Compound, Symmetry, Theory, Result
Ho₃Pd₄Si₄, Immm, DFT-PBE, mean atomic volume 17.8 A^3/atom
LuHf₂TaO₈, P2, DFT-r2SCAN, E_f -3.61 eV atom⁻¹
Ni₃BP, Pnma, DFT-r2SCAN, D_calc 7.22 g/cm³; formation energy ΔE_cp relative to the most competing phases 215 meV atom⁻¹; cohesive energy of the solid 4.94 eV atom⁻¹; electronic density of states at the Fermi level N(E_F) 0.47 per eV per atom
HgWO4, P-421m, r2SCANh, net spin moment 0.00 μB/atom
SrCa₂Tl, I4̄, r2SCAN+rVV10, D_calc 4.12 g/cm³; cohesive energy of the solid 2.49 eV atom⁻¹
MgMn₄Ni₄Pt, R3̄m, DFT-r2SCAN, net spin moment 1.94 μB/atom
Ca₂Bi₂TeCl₅, R3̄m, r2SCAN+rVV10, E_f -1.87 eV atom⁻¹
CsTaB₂O₆, Cc, r2SCAN+rVV10, E_f -2.82 eV atom⁻¹
KPt₄As₂, Cmmm, DFT-r2SCAN, D_calc 11.40 g/cm³; cohesive energy of the solid 4.63 eV atom⁻¹; electronic density of states at the Fermi level N(E_F) 0.30 per eV per atom
KNa2CuC4, R-3m, DFT-r2SCAN, D_calc 2.02 g/cm³; cohesive energy of the solid 4.46 eV atom⁻¹
ordered Zr₁.₅Ti₀.₅Al, P6̄m2, DFT-r2SCAN, D_calc 5.32 g/cm³; formation energy ΔE_cp relative to the most competing phases 44 meV atom⁻¹; cohesive energy of the solid 5.18 eV atom⁻¹; electronic density of states at the Fermi level N(E_F) 0.93 per eV per atom
AgInOCl₂, Pmmn, DFT-r2SCAN, D_calc 4.92 g/cm³; formation energy ΔE_cp relative to the most competing phases 24 meV atom⁻¹; cohesive energy of the solid 3.37 eV atom⁻¹
ScNi₂H₆, P6/mmm, DFT-r2SCAN, mean atomic volume 6.8 A^3/atom
CsMnSb2, I4/mmm, DFT-PBE, D_calc 5.13 g/cm³; formation energy ΔE_cp relative to the most competing phases 96 meV atom⁻¹; cohesive energy of the solid 2.66 eV atom⁻¹; electronic density of states at the Fermi level N(E_F) 0.52 per eV per atom
KCu₂O₄, Fmmm, DFT-r2SCAN, largest site-resolved magnetic moment 0.16 Bohr magnetons; saturation magnetisation μ_0M_s 0.11 T; magnitude of the spin polarization at the Fermi level 100 %; energy by which FM order is favored over the best competing order 31 meV per magnetic atom
CeCo₂Be₂, I4/mmm, DFT-PBE, mean atomic volume 13.3 A^3/atom